DFT results

At the DFT (PBEsol) level, a single Mo adatom on Ru(0001) with Al in a quarter of its top layer (remark: the same calculation in r2SCAN+rVV10 missed its lab check on metal adatoms; the added element's arrangement is assumed) shows an energy change on adsorbing an isolated atom on the surface (negative if bound) of -6.107 eV.